Simulation summary

[PBEsol on HSE06 geometries] hexagonal lanthanum oxide, Si–vacancy defect pair (Si_La–V_O), charge +2, spin 1/2, on the O site with 6 La at a mean 2.73 Å, about Cs symmetry, nucleus: La with 7 O at 2.38 to 2.75 Å, 6.13 Å from the atom with the most spin (remark: the isotropic part lacks core polarization): ¹³⁹La Fermi contact hyperfine coupling = 16.3 MHz, lanthanum-139 axial hyperfine parameter b (with A∥ = a + 2b) = 0.22 MHz
[DD-PBE0 on HSE06 geometries] baddeleyite-type hafnium oxide, La–Ta defect pair (La_Hf–Ta_Hf), charge -1, spin 1/2, about C1 symmetry, nucleus: La with 7 O at 2.25 to 2.45 Å, part of the defect, 3.35 Å from the atom with the most spin (remark: hardly checked against measurements for such a metal; the isotropic part lacks core polarization): ¹³⁹La Fermi contact hyperfine coupling = 0.43 MHz, lanthanum-139 axial hyperfine parameter b (with A∥ = a + 2b) = 0.49 MHz